Computed values

MgAl2Se2S2 (C2) by PBEsol => mh* (harmonic average over directions) 1.097 m0, Voigt–Reuss–Hill shear modulus 19.20 GPa, Hill-averaged Young's modulus 49.92 GPa, Poisson's ratio νH in the Hill approximation 0.300, longitudinal wave velocity of the polycrystalline aggregate 4.663 km/s
C7H9NO2Se (P1), at the lattice parameters of C7H9NO2S by HSE06+D3(BJ) (remark: doubtful) => mh* (harmonic average over directions) 2.884 m0